Calculated properties

Compound & Space group & Functional & Result \\
\hline
NpSrK$_{2}$Te$_{4}$ & P2/m & r2SCAN+rVV10 shifted to the HSE06 gap & index of refraction along c at a wavelength of 589 nm 2.51; refractive index at 589 nm normal to the bc plane 2.54; n (E ∥ b, λ = 589 nm) 2.83 \\
UAgLiTe$_{3}$ & Cmcm & r2SCAN+rVV10 & cell volume per atom 29 Å^3/atom \\